Calculated properties

V3Cr2Al2(10-11) surface in R-3m, #166, 14.3 Å slab by DFT (r2SCAN) (remark: doubtful) => net moment 0.35 μB/atom
Fe4Rh5Zn(1 1 0) surface in P4/mmm, #123, 4.2 Å slab by DFT (PBEsol) => net moment 1.71 μB/atom
Ti3Pd4In2(10-10) surface in P-3m1, #164, 15.4 Å slab by hybrid DFT (HSE06) => net moment 0.28 μB/atom
VTeSe4 in C2/m by r²SCAN+SOC => net moment 0.18 μB/atom
ZnMoF6 in C2/m, #12 by LDA (VWN) => net moment 0.25 μB/atom
CoPt2 in I41/amd by PBEsol+SOC => net moment 0.84 μB/atom
CrAl4(1 0 0) surface in I4/m, #87, 9.7 Å slab by DFT (PBEsol) => net moment 0.26 μB/atom
PrAsO4 in I41/a, (001) surface, 5.7 Å film by PBEsol+U => net moment 0.33 μB/atom